At the level of a mean-field microkinetic model on r2SCAN+rVV10//rev-vdW-DF2 (worse than guessing on published processes), AB-type thermal ALD of HfSi (A = HfBr4, B = SiH3CH3) on Si-terminated HfSi(210) (lattice constants b < c < a) (doses: 10 Pa for 2 s then 100 Pa for 10 s, with 5 s purges) (remark: this model missed its lab check; saturation is unsure, as dense layers rebuild the surface; no growth of HfSi, with solid SiC favoured; that may be false, as this functional puts deposition too far uphill) shows a net per-cycle Hf growth at 100 °C of 0.00 atoms/nm², a net per-cycle Si growth at 100 °C of 0.00 atoms/nm², a net per-cycle Hf growth at 200 °C of 0.00 atoms/nm², a net per-cycle Si growth at 200 °C of 0.00 atoms/nm², a net per-cycle Hf growth at 300 °C of 0.00 atoms/nm² and a net per-cycle Si growth at 300 °C of 0.00 atoms/nm².